First-principles data

At the MACE-MPA-0 (machine-learned potential) level, the (001) surface of BaPd4Ge4 (space group I4/m) (9.5 Å film) shows a surface energy per unit area of 0.60 J/m².

At the MS-PBEl level, monoclinic Pt3Sn4 (110) (space group C2/m) (8.0 Å thick film) shows a density of electronic states g(E) within roughly 0.2 eV on either side of the Fermi level of 0.510 states/eV per atom.

At the HISS level, substitutional fluorine on the oxygen site (F_O) (site 4 of 6) in orthorhombic zirconium tungstate (ZrW2O8) (space group Pmn21) (1 out of 32) shows a computed largest eigenvalue gap in the neighborhood of the Fermi level of 3.686 eV, a total magnetization of the cell of 1 μ_B and a maximum local spin moment of 0.432 μ_B. In experiments on undoped ZrW2O8 (P213), the band gap is 4.0 eV (powder).

According to DFT-r2SCAN, a neutral Ca vacancy in Ca2NiAuN (space group P4/mmm) (30-atom cell, from the pure elements) has a formation energy E_f of 2.92 eV.

According to DFT (LDA), tetragonal Pd2CoCuIn8 (space group I4/mmm) has an atomic volume of 19.9 Å^3/atom.

According to DFT (LDA), tetragonal YScCu2 (110) (space group P4/mmm) (7.0 Å thick film) has a density of electronic states g(E) within roughly 0.2 eV on either side of the Fermi level of 0.920 states/eV per atom.

According to DFT-HSE06, monoclinic La2CoAg (110) (space group P21/m) (10.3 Å thick film) (remark: doubtful: it includes the strain energy of another functional's geometry) has a surface energy per unit area of 0.72 J/m².

At the DFT-PBEsol level, tetragonal RhCu5 (101) (space group P4/mmm) (10.0 Å thick film) shows a work function Φ of 4.71 eV.

At the DFT-PBEsol level, tetragonal FeCo4Ga5 (space group P4/mmm) (remark: without LO-TO splitting) shows a highest-frequency Γ mode without LO–TO splitting of 278 cm^-1.

According to DFT (LDA), Sr2Bi2Cu2S4TeSe (space group Amm2) (remark: doubtful: it includes the strain energy of another functional's geometry) has a formation energy referenced to the Cmcm phases of SrBiCuS2Se and SrBiCuS2Te of 5.491 meV/atom.

At the DFT-PBEsol level, the (010) surface of W3CrB4 (space group Imm2) (7.7 Å film) shows a total magnetic moment per atom of 0.06 Bohr magnetons per atom.

At the optB88-vdW level, monoclinic AlGaSb2O8 (space group Cm) (remark: doubtful) shows an orientationally averaged effective hole mass (harmonic average) of 4.499 mₑ.

At the DFT-PBEsol level, hexagonal ScAuIn (space group P63/mmc) shows a density of electronic states g(E) within roughly 0.2 eV on either side of the Fermi level of 0.488 states/eV per atom, a Voigt–Reuss–Hill shear modulus of 32.81 GPa, an aggregate Young's modulus Y (VRH) of 88.69 GPa, a C11 of 158.4 GPa, a C12 of 97.57 GPa and a C13 of 53.63 GPa.

According to DFT-r2SCAN, substitutional antimony on the hafnium site (Sb_Hf) in rhombohedral Ba4HfO6 (space group R-3c) (1 out of 4) has a unit-cell parameter a of 10.41 Å, a lattice constant c of 12.92 Å, an average distance from the dopant site to its 6 nearest neighbors of 2.189 Å and a volume change per atom of 0.469 %.

At the HSE12s level, the (100) surface of CsSrCl3 (space group P4/mbm) (11.6 Å film) (remark: doubtful: it includes the strain energy of another functional's geometry) shows a surface energy per unit area of 0.24 J/m².

At the DFT (LDA) level, Te substituting for P (next to 1 Al and 3 In) in InAl3P2As2 (space group P3m1) (1 in 18) (remark: doubtful: it includes the strain energy of another functional's geometry) shows a ΔE_sub of 1.31 eV.